Relaxed structures from a DFT study of the reaction MoO2Br2* → MoO2Br* + Br* on Si-terminated Mo3Si(110) precovered with 7.4 CH3 per nm²

They can include metastable forms and reference structures, such as a clean host or a free molecule. Learned potentials proposed many of the starting structures, and made any amorphous part.

A slab (C10H30Mo48Si24), relaxed in rev-vdW-DF2 with the first 32 atoms held:
112
Lattice="11.9807 0 0 -3.9936 11.2955 0 0 0 22.5" pbc="T T F"
Si 5.99 0 6
Si 9.984 1.412 6
Si 1.997 2.824 6
Si 5.99 4.236 6
Si -1.997 5.648 6
Si 1.997 7.06 6
Si 5.99 8.472 6
Si -1.997 9.884 6
Mo 0.499 0.706 6.865
Mo 3.494 0.706 6.865
Mo -0.499 3.53 6.865
Mo 8.486 3.53 6.865
Mo 4.493 6.354 6.865
Mo 7.488 6.354 6.865
Mo 0.499 9.178 6.865
Mo 3.494 9.178 6.865
Mo 7.987 0.706 7.729
Mo 5.99 2.118 7.729
Mo 3.994 3.53 7.729
Mo 1.997 4.942 7.729
Mo 0 6.354 7.729
Mo -1.997 7.766 7.729
Mo 7.987 9.178 7.729
Mo 5.99 10.589 7.729
Mo 1.498 2.118 8.594
Mo 10.483 2.118 8.594
Mo 6.489 4.942 8.594
Mo 9.485 4.942 8.594
Mo 2.496 7.766 8.594
Mo 5.491 7.766 8.594
Mo -1.498 10.589 8.594
Mo 1.498 10.589 8.594
Si 0.011 0.006 9.439
Si 3.988 1.413 9.417
Si 4.005 5.635 9.427
Si 7.982 7.058 9.429
Si -0.006 8.486 9.406
Si 4.005 9.889 9.428
Si 7.999 2.846 9.461
Si -0.012 4.217 9.463
Mo 9.483 0.63 10.346
Mo 6.519 0.754 10.288
Mo 2.535 3.553 10.331
Mo 1.457 6.298 10.299
Mo -1.462 6.416 10.309
Mo -2.545 9.152 10.334
Mo 6.548 9.266 10.292
Mo 5.434 3.438 10.351
Mo 6.001 6.361 11.11
Mo 3.978 7.77 11.106
Mo 2.001 9.179 11.079
Mo 0.027 10.632 11.114
Mo 2 0.708 11.177
Mo -0.017 2.085 11.156
Mo 10.01 3.524 11.223
Mo 8.007 4.957 11.206
Mo -0.39 7.886 11.929
Mo 7.592 2.153 11.954
Mo 0.478 4.93 11.994
Mo 3.466 5.048 11.961
Mo 8.448 7.715 11.99
Mo 4.475 10.48 12.016
Mo 4.369 1.942 12.206
Mo 7.635 10.673 12.217
Si 6.035 8.505 12.641
Si 5.801 4.269 12.718
Si 6.048 0.018 12.765
Si 1.98 2.869 12.837
Si 1.974 7.072 12.823
Si -1.937 9.867 12.827
Si 9.973 1.227 12.926
Si -1.761 5.964 12.891
C 8.56 3.869 13.213
H 9.576 3.728 13.616
H 7.97 3.004 13.711
H 8.161 4.743 13.745
C 4.468 1.971 14.433
H 3.558 10.159 14.449
C 7.674 10.44 14.47
C 2.614 10.745 14.51
C 5.897 4.72 14.578
H -0.215 9.538 14.622
C -1.284 9.802 14.63
H 3.911 1.06 14.716
C 1.4 2.939 14.663
H 0.386 3.368 14.711
H 6.447 5.668 14.677
C 2.291 7.232 14.71
C 9.929 1.593 14.823
C -1.875 5.829 14.81
H 8.119 9.498 14.811
H 5.473 1.888 14.865
H 3.976 2.822 14.915
H 4.87 4.897 14.936
H 3.231 7.766 14.908
H 6.67 10.482 14.905
H -3.712 11.265 14.897
H 1.87 10.085 14.98
H 1.367 1.93 15.105
H 9.44 2.533 15.107
H -1.393 10.779 15.125
H 6.804 0.311 15.164
H 10.94 1.589 15.248
H 6.346 3.944 15.214
H -1.534 4.864 15.219
H 9.097 6.041 15.202
H 2.352 6.225 15.153
H -1.197 6.614 15.179
H 1.466 7.767 15.207
H -1.827 9.052 15.222
H 9.362 0.778 15.299
H 2.067 3.568 15.271
